Simulation summary

With r²SCAN, we obtain for SiO2 (space group P1) a ΔE_f of -2.97 eV per atom. Experimentally, SiO2 (low-temperature quartz, P3121) has a formation enthalpy of -911.5 kJ/mol (298 K).
With optB88-vdW, we obtain for MgLaPd2Al (space group I-4m2) a volume of 20.7 Å³/atom.
Calculations on Ir8PdPt (space group P4/m) with r2SCAN+SOC yield a volume of 14.4 Å³/atom.
Calculations on RhPd5 (space group P4/mmm) (biaxially strained by -3% in the (100) plane) with PET-OMat-S (machine-learned potential) yield a lowest zone-center optical phonon frequency (negative if imaginary) of 71.26 cm-1.
Calculations on TiMoAl2 (space group Imm2) with vdW-DF-cx (remark: doubtful: it includes the strain energy of another functional's geometry) yield a ΔE_f of -0.26 eV per atom.
With PET-OMAD-S (machine-learned potential), we obtain for WMo2Si6 (space group C222) a modulus of rigidity (Hill average) of 134.3 GPa, a Hill-averaged Young's modulus of 331.0 GPa, a Poisson's ratio (Voigt–Reuss–Hill average) of 0.233, a longitudinal sound velocity v_l (polycrystalline) of 7.129 km s⁻¹, a transverse sound velocity v_t of the polycrystalline aggregate of 4.209 km s⁻¹ and a θ_D from the mean sound velocity of 586.8 K.
Calculations on Ga3AlN3As (space group Pm) (biaxially strained by +1.2% in the (001) plane) with vdW-DF-cx yield a calculated band gap of 0.00 eV.
Calculations on HfLiZn (space group P-6m2) with r²SCAN yield a volume of 16.7 Å³/atom.